compound  system  method  remark  result
tetragonal (P42/nmc) HfO2 co-doped with 6.25 at.% Y and 3.12 at.% W (cation basis)  zero pressure, one Hf29Y2WO64 SQS  r²SCAN+rVV10  the tetragonal cell is distorted, and is tetragonal only on average  mean Bader net atomic charge on yttrium 2.26 e; mean Bader net atomic charge on hafnium 2.74 e; mean Bader net atomic charge on tungsten 3.10 e; mean Bader net atomic charge on oxygen -1.36 e
Y-substituted m-phase HfO2 (P21/c) with an Y cation fraction of 12.5% and a compensating O-vacancy fraction of 3.12%  epitaxial constraint: polar phase (001), biaxial strain +2%, orientation of lowest energy for this phase, 1 SQS, Hf28Y4O62  r²SCAN+rVV10  -  mean Bader net atomic charge on yttrium 2.24 e; mean Bader net atomic charge on hafnium 2.71 e; mean Bader net atomic charge on oxygen -1.37 e